Calculated properties

La₂OSe₂ (100) surface (space group Cmc2₁), 8.3 Å thin film / HSE / theoretical bandgap energy 2.71 eV
ZnRhMg, slab model of the (001) surface, film thickness ~14 Å, plane indexed on the ordered lattice, In replacing the outermost Mg atoms / rev-vdW-DF2 / theoretical bandgap energy 0.00 eV